DFT results

La2NBr2F in Ibam, no. 72, La vacancy by r2SCAN with HSE06 band edges (remark: further charges may be stable) -> number of unpaired electrons in the +3 charge state 0.00, number of unpaired electrons in the +2 charge state 1, number of unpaired electrons in the -3 charge state 0.00